Formula; Method; Incompressibility [GPa]
TiSi2-type TiGe₂; DFT-LDA; 134